DFT-r2SCAN run on orthorhombic ZrTiNi2Si2 [Amm2, no. 38] finished: calculated band gap = 0.00 eV
DFT-PBEsol run on Pd4Zn2GaSn [P4/mmm], neutral Sn-on-Pd antisite, 32-atom cell finished: density of states within about 0.4 eV of the Fermi level = 0.343 states/eV per atom
DFT-PBEsol run on tetragonal BaAuZnGa2(100) surface [I-4m2, no. 119], 9.2 Å film finished: surface energy = 0.80 J/m2
PET-MAD-S 1.6 (machine-learned potential) run on tetragonal Sr2Cu [I4/mcm, no. 140] finished: volume = 35.9 Å³/atom
DFT-PBEsol run on orthorhombic InGa2NAs2 [Imm2, no. 44] finished: formation energy = -0.09 eV/atom
DFT-PBEsol run on SrAg5In, (100)-cut slab, about 7 Å thick, with Au for the outermost Ag finished: work function = 4.33 eV
DFT-HSE06 run on Al5N4P [I-4m2] finished: density of states within about 0.4 eV of the Fermi level = 0.026 states/eV per atom
DFT-r2SCAN run on tetragonal YAgS2(001) surface [P-42_1m, no. 113], 4.1 Å film finished: surface energy = 0.43 J/m2
HLE16 run on HfSi2C3 [Imm2] finished: hole mass (harmonic mean over directions) = 0.894 m_e
DFT-HSE06 run on cubic PdNi4S8(001) surface [F-43m, no. 216], 9.4 Å film finished: calculated band gap = 0.00 eV
DFT-HSE06 run on tetragonal Th2Pd2In [P4/mbm, no. 127], magnesium at the indium position (MgIn), 1 in 6 finished: density of states within about 0.4 eV of the Fermi level = 0.583 states/eV per atom
TM run on Al2BP2As [P3m1], (11-20) surface, 5.5 Å film finished: work function = 5.06 eV
BLYP run on CuZn3InS5 [P1], Si substituting for In (site 1 of 2), 1 in 4 (remark: doubtful: it includes the strain energy of another functional's geometry) finished: substitution energy = 1.65 eV
MACE-MPA-0 (machine-learned potential) run on tetragonal Cr5Al [P4/mmm, no. 123] finished: lowest optical phonon at the zone centre (negative if imaginary) = 110.0 cm⁻¹
DFT-PBEsol run on monoclinic Ca3IrNi6B2 [C2/m, no. 12] finished: density of states within about 0.4 eV of the Fermi level = 0.543 states/eV per atom
DFT-HSE06 run on BaCu2O2 [I41/amd], Sr substituting for Ba, 1 in 6 finished: substitution energy = -0.05 eV
vdW-DF3-opt2 run on trigonal Cd5HgSeTe5 [P3m1, no. 156] finished: calculated gap between filled and empty levels = 0.000 eV
PET-OMat-S (machine-learned potential) run on trigonal Ta2W3MoN6 [P3m1, no. 156], neutral molybdenum-site vacancy (VMo), 48-atom cell, from the pure elements finished: formation energy = 1.32 eV
PBEsol+D3 run on RbLiH2Br2Cl2 [C2] finished: formation energy = -1.42 eV/atom
DFT (LDA) run on monoclinic Ti3Te4 [C2/m, no. 12] finished: volume = 22.8 Å³/atom
DFT-r2SCAN run on β-WB [Cmcm], Al substituting for B, 1 in 14 finished: density of states within about 0.4 eV of the Fermi level = 0.358 states/eV per atom
DFT-PBEsol run on orthorhombic PdAu4SnAs2 [Immm, no. 71] finished: mean distance from Pd to its 9 nearest neighbours = 2.851 Å
vdW-DF-cx run on monoclinic Cs2KHSe2O8 [C2/m, no. 12] finished: formation energy = -1.31 eV/atom
DFT-r2SCAN run on rhombohedral BaLaTe2(10-10) surface [R-3m, no. 166], 4.0 Å film finished: density of states within about 0.2 eV of the Fermi level = 0.805 states/eV per atom
DFT-PBEsol run on Ag [Fm-3m], (311) surface, 7.3 Å film finished: density of states within about 0.2 eV of the Fermi level = 0.265 states/eV per atom
HISS run on Ti5AlPb2 [I4/mcm], (101) surface, 4.6 Å film (remark: doubtful: it includes the strain energy of another functional's geometry) finished: surface energy = 1.57 J/m2
DFT-PBEsol run on orthorhombic RuCrO4(010) surface [Cmmm, no. 65], 9.6 Å film (remark: doubtful) finished: work function = 5.81 eV
DFT-HSE06 run on trigonal CsScCdBr6(11-20) surface [P312, no. 149], 14.0 Å film finished: calculated band gap = 4.14 eV
DFT-r2SCAN run on monoclinic MgPb4Se5 [C2/m, no. 12], neutral magnesium-on-lead antisite (MgPb) (site 1 of 2), 30-atom cell, from the pure elements finished: formation energy = -1.32 eV
r2SCAN+SOC run on SrW4O12 [Im-3m], neutral W interstitial, 34-atom cell (remark: doubtful: the cell's symmetry or starting geometry may have kept it from a lower structure) finished: density of states within about 0.4 eV of the Fermi level = 0.323 states/eV per atom
r2SCAN+rVV10 run on As2OS2 [P1], sheet, 2 layers finished: electron affinity = 3.94 eV
GFN1-xTB (tight binding) run on GeSi7 [Pmm2], Ga substituting for Si (site 2 of 5), 1 in 28 finished: calculated gap between filled and empty levels = 0.000 eV